Simulation summary

Formula & Symmetry & Case & Method & Seebeck coefficient α for a doping density of 1e+18/cm³ at 300 K [uV/K] & Seebeck coefficient α for a doping density of 1e+19/cm³ at 300 K [uV/K] & Seebeck coefficient α for a doping density of 1e+20/cm³ at 300 K [uV/K] \\
\hline
Bi3InTe6 & R3m, rhombohedral & conduction-band electrons & HSE06 + SOC & -54 & -94 & -48 \\